Simulation summary

Within r2SCAN, CSi3 (C2/m) is found to have a density of states within about 0.2 eV of the Fermi energy of 0.105 states/eV per atom.
P2 Rh1 Sc6 (P6̄2m) was studied in LDA (VWN), where its density of states within about 0.2 eV of the Fermi energy equals 1.384 states/eV per atom.
Within AM05, Ti2Ir3Al (P4/mmm) is found to have a density of states within about 0.2 eV of the Fermi energy of 0.605 states/eV per atom.
Pt2 Sc1 Zn3 (P6/mmm) (-0.5% equibiaxial strain in (0001)) was studied in HSE06, where its density of states within about 0.2 eV of the Fermi energy equals 0.495 states/eV per atom, its total energy per atom referenced to zero strain equals 0.512 meV/atom and its mean in-plane stress σ_∥ (positive = tensile) equals -1.081 GPa.
Within LDA, ordered Sr₀.₅Ca₀.₅AgGa (P3̄m1) is found to have a density of states within about 0.2 eV of the Fermi energy of 0.675 states/eV per atom.
Within PBEsol, Hf1 Pd5 (Cmmm) (in the TiPd₅ lattice) is found to have a density of states within about 0.2 eV of the Fermi energy of 0.424 states/eV per atom.
As1 Au1 Pt6 (Fm3̄m) (in the Pt₆AuSb lattice) was studied in PBEsol, where its density of states within about 0.2 eV of the Fermi energy equals 0.982 states/eV per atom.
hexagonal FeGe (P6/mmm) was studied in WC, where its density of states within about 0.2 eV of the Fermi energy equals 0.850 states/eV per atom, its spin polarization near the Fermi level equals -34.93 % and its largest on-site spin moment equals 1.522 μ_B. When it is measured, the ordered moment is 1.67 μB (hexagonal, for Fe, 4.2 K).
Within vdW-DF3-opt1, Ga1 Ir2 Si1 Sr2 (P4mm) (in the Sr₂Ir₂GaGe lattice) is found to have a density of states within about 0.2 eV of the Fermi energy of 0.494 states/eV per atom.
In1 N1 Zr2 (R3̄m) was studied in HSE03, where its density of states within about 0.2 eV of the Fermi energy equals 0.397 states/eV per atom and its average Fermi velocity equals 4.248 10⁵ m/s.
La3AgN3 (P4/mmm) was studied in BEEF-vdW, where its density of states within about 0.2 eV of the Fermi energy equals 0.373 states/eV per atom.
Al5 Rh1 (P4/mmm) was studied in r²SCAN+rVV10, where its density of states within about 0.2 eV of the Fermi energy equals 0.313 states/eV per atom, its direction-averaged Drude plasma frequency equals 6.971 eV, its Drude ħω_p (c-axis component) equals 6.401 eV, its (ρλ)_avg over directions equals 10.02 10⁻¹⁶ Ω m², its resistivity–mean free path product in the basal plane equals 9.435 10⁻¹⁶ Ω m² and its c-axis resistivity–mean free path product equals 11.43 10⁻¹⁶ Ω m².
Within mBEEF, Ga1 La2 Si3 (Pmm2) (in the Sr₂GaSi₃ lattice) is found to have a density of states within about 0.2 eV of the Fermi energy of 0.554 states/eV per atom.
Within PBEsol, Ni6InSb (P-6m2) (on the lattice of Pd6InSb) is found to have a density of states within about 0.2 eV of the Fermi energy of 1.204 states/eV per atom.
Within r²SCAN-L, N2 Sc1 Zr2 (Immm) is found to have a density of states within about 0.2 eV of the Fermi energy of 0.557 states/eV per atom.
V2CuSi (P4/mmm) (on the lattice of V2CuAl) was studied in LDA, where its density of states within about 0.2 eV of the Fermi energy equals 0.550 states/eV per atom.
Mn2FeNi (Pmm2) (at 6 GPa) was studied in HSE06, where its density of states within about 0.2 eV of the Fermi energy equals 0.524 states/eV per atom and its average Fermi velocity equals 4.073 10⁵ m/s.
Ag2 Au3 Ba1 (P6/mmm) was studied in WC, where its density of states within about 0.2 eV of the Fermi energy equals 0.507 states/eV per atom.
Within PBEsol, In1 Ni1 Rh1 Sc1 (F4̄3m) is found to have a density of states within about 0.2 eV of the Fermi energy of 0.757 states/eV per atom and an average Fermi velocity of 4.093 10⁵ m/s.
Within HSE06, ordered Ba₀.₅Sr₀.₅Zn₂ (Imm2) is found to have a density of states within about 0.2 eV of the Fermi energy of 0.486 states/eV per atom.
Within HSE12s, Ga1 Ru2 V1 (P4/mmm) is found to have a density of states within about 0.2 eV of the Fermi energy of 0.203 states/eV per atom, an average Fermi velocity of 4.202 10⁵ m/s, an isotropic shear modulus μ (Hill approximation) of 148.0 GPa, a Hill-averaged Young's modulus of 376.7 GPa, an elastic stiffness c11 of 447.0 GPa and an elastic stiffness c12 of 199.4 GPa.
Within HISS, yuanjiangite (AuSn) (+3% strain applied along the [11̄00] axis) is found to have a density of states within about 0.2 eV of the Fermi energy of 0.302 states/eV per atom, an average Fermi velocity of 11.89 10⁵ m/s, a total energy per atom referenced to zero strain of 1.304 meV/atom and a tension-positive uniaxial stress of 1.146 GPa.
Within BEEF-vdW, Al1 Ga2 La1 Pt1 (Imm2) is found to have a density of states within about 0.2 eV of the Fermi energy of 0.492 states/eV per atom.
VNi6In (P4/mmm) was studied in BEEF-vdW, where its density of states within about 0.2 eV of the Fermi energy equals 0.374 states/eV per atom.
Within r2SCAN, Au2 Ir2 Ni1 (R3̄m) is found to have a density of states within about 0.2 eV of the Fermi energy of 0.886 states/eV per atom, a spin polarization near the Fermi level of -24.54 % and a largest on-site spin moment of 0.895 μ_B.
Within r²SCAN+SOC, Ca1 Pt2 Zr2 (I4/mmm) is found to have a density of states within about 0.2 eV of the Fermi energy of 0.460 states/eV per atom.
BaPdZn2 (R-3m) (on the lattice of BaCuZn2) was studied in PBEsol, where its density of states within about 0.2 eV of the Fermi energy equals 0.631 states/eV per atom, its average Fermi velocity equals 4.786 10⁵ m/s, its direction-averaged Drude plasma frequency equals 4.815 eV, its unscreened plasma energy in the basal plane equals 5.484 eV, its Drude ħω_p (c-axis component) equals 3.066 eV and its (ρλ)_avg over directions equals 13.68 10⁻¹⁶ Ω m².
Within HSE06, Ti4TaV3Mn2 (Amm2) (+2% uniaxial strain along [100]) is found to have a density of states within about 0.2 eV of the Fermi energy of 0.675 states/eV per atom, a total energy per atom referenced to zero strain of 3.532 meV/atom and a tension-positive uniaxial stress of 3.459 GPa.
Ag1 Cu1 In1 Zn1 (F4̄3m) was studied in rMGGAC, where its density of states within about 0.2 eV of the Fermi energy equals 0.175 states/eV per atom.
Ir5RhSi4 (C2/m) (+3.6% biaxial strain in the (001) plane, other dimensions held) was studied in optB88-vdW, where its density of states within about 0.2 eV of the Fermi energy equals 0.249 states/eV per atom.
ThSi2-type YSi2 (I41/amd) (+3% biaxial strain in the (110) plane) was studied in SCAN+rVV10, where its density of states within about 0.2 eV of the Fermi energy equals 0.341 states/eV per atom, its total energy per atom referenced to zero strain equals 16.95 meV/atom and its mean in-plane stress σ_∥ (positive = tensile) equals 4.938 GPa.
Within PBEsol, In1 Ni3 Sn2 (P6/mmm) (-1.5% equibiaxial strain in (0001)) is found to have a density of states within about 0.2 eV of the Fermi energy of 0.382 states/eV per atom, a total energy per atom referenced to zero strain of 6.582 meV/atom and a mean in-plane stress σ_∥ (positive = tensile) of -4.316 GPa.